{"formula": "Mg adatom on Ta(110)", "xc": "transition-state theory on r2SCAN+rVV10", "remark": "this method missed its lab check on barriers; only a scale, as the barrier is under 3 kT", "surface-diffusion hop rate per path, lowest-barrier direction, 100 °C [s⁻¹]": 9.2e+10, "surface-diffusion hop rate per path, lowest-barrier direction, 250 °C [s⁻¹]": 2.1e+11, "surface-diffusion hop rate per path, lowest-barrier direction, 400 °C [s⁻¹]": 3.2e+11}
{"formula": "Hf adatom on Rh(110)", "xc": "transition-state theory on r2SCAN+rVV10 with PBEsol's prefactor", "remark": "this method missed its lab check on barriers; the adatom is metastable, as it's lower once it enters or rearranges the surface; the slab's magnetism may be an artefact", "surface-diffusion hop rate per path, lowest-barrier direction, 25 °C [s⁻¹]": 8.5e+07, "surface-diffusion hop rate per path, lowest-barrier direction, 100 °C [s⁻¹]": 5.8e+08, "surface-diffusion hop rate per path, lowest-barrier direction, 250 °C [s⁻¹]": 5.2e+09, "surface-diffusion hop rate per path, lowest-barrier direction, 400 °C [s⁻¹]": 1.7e+10}
{"formula": "a single V adatom on Ru(0001)", "xc": "transition-state theory on RPBE with r2SCAN+rVV10's prefactor", "remark": "the same calculation in r2SCAN+rVV10 missed its lab check on barriers", "surface-diffusion hop rate per path, lowest-barrier direction, 25 °C [s⁻¹]": 190000, "surface-diffusion hop rate per path, lowest-barrier direction, 100 °C [s⁻¹]": 6e+06, "surface-diffusion hop rate per path, lowest-barrier direction, 250 °C [s⁻¹]": 3e+08, "surface-diffusion hop rate per path, lowest-barrier direction, 400 °C [s⁻¹]": 2.7e+09}
{"formula": "a single Ti adatom on Al(111) under 3% of biaxial tension", "xc": "transition-state theory on r2SCAN+rVV10", "remark": "not checked against measurements", "surface-diffusion hop rate per path, lowest-barrier direction, 25 °C [s⁻¹]": 2.4e+09, "surface-diffusion hop rate per path, lowest-barrier direction, 100 °C [s⁻¹]": 1e+10, "surface-diffusion hop rate per path, lowest-barrier direction, 250 °C [s⁻¹]": 5.5e+10, "surface-diffusion hop rate per path, lowest-barrier direction, 400 °C [s⁻¹]": 1.4e+11}
{"formula": "single Ag_ad on Si(111) with all top-layer Si atoms singly F-terminated", "xc": "transition-state theory on HSE06//r2SCAN+rVV10 with r2SCAN+rVV10's prefactor", "remark": "the same calculation in r2SCAN+rVV10 missed its lab check on barriers; an idealized termination", "surface-diffusion hop rate per path, lowest-barrier direction, 25 °C [s⁻¹]": 2.3e+10, "surface-diffusion hop rate per path, lowest-barrier direction, 100 °C [s⁻¹]": 5.3e+10}
{"formula": "isolated Ti adatom on strained Pt(111) (in-plane ε_xx = ε_yy = −3%)", "xc": "transition-state theory on RPBE with r2SCAN+rVV10's prefactor", "remark": "not checked against measurements; only a scale, as the barrier is under 3 kT", "surface-diffusion hop rate per path, lowest-barrier direction, 400 °C [s⁻¹]": 2.4e+11}
{"formula": "a single Ag adatom on Ir(111) under 3% of biaxial compression", "xc": "transition-state theory on r2SCAN+rVV10", "remark": "not checked against measurements", "surface-diffusion hop rate per path, lowest-barrier direction, 25 °C [s⁻¹]": 3.2e+10}
{"formula": "isolated Pt adatom on strained Cu(111) (in-plane ε_xx = ε_yy = −1.5%)", "xc": "transition-state theory on r2SCAN+rVV10", "remark": "not checked against measurements; only a scale, as the barrier is under 3 kT", "surface-diffusion hop rate per path, lowest-barrier direction, 25 °C [s⁻¹]": 3.6e+11, "surface-diffusion hop rate per path, lowest-barrier direction, 100 °C [s⁻¹]": 5.1e+11, "surface-diffusion hop rate per path, lowest-barrier direction, 250 °C [s⁻¹]": 7.3e+11, "surface-diffusion hop rate per path, lowest-barrier direction, 400 °C [s⁻¹]": 9e+11}
{"formula": "isolated Mn adatom on strained Mo(110) (in-plane ε_xx = ε_yy = −3%)", "xc": "transition-state theory on r2SCAN+rVV10", "remark": "not checked against measurements", "surface-diffusion hop rate per path, lowest-barrier direction, 25 °C [s⁻¹]": 8.5e+07, "surface-diffusion hop rate per path, lowest-barrier direction, 100 °C [s⁻¹]": 6.6e+08, "surface-diffusion hop rate per path, lowest-barrier direction, 250 °C [s⁻¹]": 6.7e+09, "surface-diffusion hop rate per path, lowest-barrier direction, 400 °C [s⁻¹]": 2.4e+10}